(010) orthorhombic ordered AlAs<sub>0.5</sub>Sb<sub>0.5</sub> surface (Pmc2<sub>1</sub>, orthorhombic), t<sub>film</sub> = 21.7 Å
functional: DFT-LDA
ionization potential: 5.00 eV

AgNCO (P21/m), sheet, 3 layers
functional: DFT-LDA
ionization potential: 7.59 eV

BeZnS2 (Pmn21), (100) surface, 10.8 Å film
functional: HSE12s
ionization potential: 7.03 eV

(11-20) trigonal Hg<sub>2</sub>Zn<sub>2</sub>S<sub>3</sub>Te surface (P3m1, trigonal), t<sub>film</sub> = 4.0 Å
functional: HISS
ionization potential: 6.54 eV

(100) orthorhombic FrCuO surface (Cmcm, orthorhombic), t<sub>film</sub> = 6.1 Å
functional: HISS+SOC
ionization potential: 2.97 eV

rhombohedral RbBrF<sub>6</sub> (rubidium hexafluorobromate(V)) (R-3m, rhombohedral), (11-20)-oriented surface, t<sub>film</sub> = 3.9 Å
functional: HSE06 hybrid DFT
ionization potential: 8.87 eV

(100) tetragonal TlHBr<sub>2</sub> surface (I4/mcm, tetragonal), t<sub>film</sub> = 3.7 Å
functional: HSE06 hybrid DFT
ionization potential: 6.98 eV

MgZn2Se3 (I-4m2), (100) surface, 4.0 Å film
functional: r2SCAN meta-GGA
ionization potential: 6.25 eV

tetragonal InSb (indium(III) antimonide) (P4<sub>2</sub>/mnm, tetragonal), (101)-oriented surface, t<sub>film</sub> = 12.0 Å
functional: SCAN
ionization potential: 4.81 eV
lab value: InSb (F-43m): ionisation energy 4.9 eV

(11-20) rhombohedral LiLuTe<sub>2</sub> surface (R-3m, rhombohedral), t<sub>film</sub> = 6.3 Å
functional: HSE06 hybrid DFT
ionization potential: 4.84 eV

Al<sub>2</sub>Se<sub>3</sub> (aluminium selenide), (110) slab, around 7 angstroms thick, outermost selenium swapped out for tellurium
functional: HSEsol
ionization potential: 6.22 eV

trigonal Nb<sub>3</sub>SBr<sub>7</sub> (P3m1, trigonal), free-standing 2D crystal, layer count 2
functional: r2SCAN+D3(BJ)
remark: doubtful
ionization potential: 6.16 eV